crystal, case, functional, remark, adsorbate binding energy E_b (more negative = stronger binding) [eV]
α-cristobalite SiO2(101) (4.9 single silanols per nm²) with adsorbed CF3, "undissociated, 0.61 molecules/nm²", RPBE-D3//r2SCAN+rVV10, "the same calculation in r2SCAN+rVV10 missed its lab check; at best metastable, as a reacted form is lower in r2SCAN+rVV10", -0.13
Ru(EtCp)2 adsorbed on amorphous Al2O3 with 7.2 OH per nm², "coverage 0.45 per nm², intact", HSE06-D3//r2SCAN+rVV10, "not checked against measurements; one small patch, and a learned potential made the glass; the surface is metastable, as it has a lower form", -1.18
CH2 adsorbed at the bare (-111) face of monoclinic HfO2, "undissociated, 0.76 molecules/nm²", r2SCAN+rVV10, not checked against measurements; a bond of the surface opens, -3.01
"TiI4 adsorbed on Si(100)-(2×1) with one OH and one H per dimer, all OH on the same side of the row", "undissociated, 0.85 molecules/nm²", ωB97M-V//r2SCAN+rVV10, not checked against measurements, -0.99